Simulation summary

TiRu [Pm-3m, cubic], La diffusion via vacancies, on the Ti sublattice, in a pair with one Ti vacancy by RPBE on r2SCAN geometries (remark: not checked against measurements) => binding energy of the solute–vacancy pair (positive values mean binding) 0.63 eV
face-centered cubic platinum, Pt-vacancy-assisted migration of Pt-site Pd, path: the lowest for long-range travel by RPBE => E_mig 1.11 eV
Al2O3/Al0.25Ga0.75N(0001) with N_O near the interface, 1.1 Å inside the a-Al2O3 layer, measured from interface 2 with the N-face (000-1) of Al0.25Ga0.75N, site bonded to 3 Al atoms by HSE (remark: one site in one model; this method missed its lab check) => Fermi level above the amorphous Al2O3 VBM at which charge states 0 and -1 have equal formation energy 3.09 eV, depth of the (0/-1) defect level below the conduction band edge of amorphous Al2O3 2.35 eV
SiH4* → SiH3* + H* step on Si-terminated t-MoSi2(112) at a PF3 precoverage of 4.0 nm⁻², slab cell with a surface area of 1.24 nm² by harmonic transition-state theory on optB88-vdW//rev-vdW-DF2 (remark: the same calculation in rev-vdW-DF2 missed its lab check on clean surfaces' barriers; the layer has a lower arrangement that the search missed; the surface itself rearranges; counts from the reactant's rearranged layer; the top may be too high, as its layer is in a higher form than the reactant's; the search may have missed a lower arrangement of the layer) => log10 of the unblocked reaction probability per gas-surface encounter at 300 °C (no blocking by the layer) -7.2
a single Cr adatom at a close-packed step of Au(100) by transition-state theory on RPBE with r2SCAN+rVV10's prefactor (remark: the same calculation in r2SCAN+rVV10 missed its lab check on barriers; the prefactor is assumed, and may be tenfold off) => step-down rate per path via exchange with a step-edge atom at 25 °C 3.5e+09 s⁻¹, step-down rate per path via exchange with a step-edge atom at 100 °C 1.5e+10 s⁻¹, step-down rate per path via exchange with a step-edge atom at 250 °C 7.3e+10 s⁻¹, step-down rate per path via exchange with a step-edge atom at 400 °C 1.8e+11 s⁻¹
pristine Si(001)(2×1), band of the As-H stretch of AsH2 bonded to Si (the lower in wavenumber of 2 such; one mode per cell) at the reacting site after the step AsH3(g) → AsH2* + H* (at the two atoms of one dimer (bare Si and bare Sn)), 2.4 nm² per periodic cell by rev-vdW-DF2 (remark: the product may have lower forms) => mean bond length ⟨r⟩ of the stretching bonds 1.547 angstrom
non-crystalline GeSe, reaction Ge-Se + H2O → Ge-OH + H-Se of one molecule with one Ge-Se bond, for a single 2.43 Å bond selected for its low transition-state energy, attacked Ge coordinated by 2 Se and 2 Ge, leaving Se by 2 Ge, Ge–Se–Ge angle 94° by rev-vdW-DF2 on r2SCAN+rVV10 geometries (remark: barely checked against measurements; a learned potential made the glass; probably about 0.2 eV too low, to judge by coupled cluster on molecules; the highest of 2 saddles) => energy of the activated complex relative to the free gas and the bare glass 0.40 eV, transition-state energy above the molecule's lowest state beside the bond 0.53 eV
amorphous In-Zn mixed oxide with a molar In-to-Zn ratio of 1:1, O atom (neighbours Zn at 1.92 Å (which has 4 O), In at 2.10 Å (5 O), In at 2.25 Å (7 O)), sample 7, generated by quenching, no defect introduced by r2SCAN ΔSCF (remark: not checked against measurements; a learned potential made the glass) => core-electron binding energy shift ΔCEBE of O 1s from the O mean in the defect-free film -0.30 eV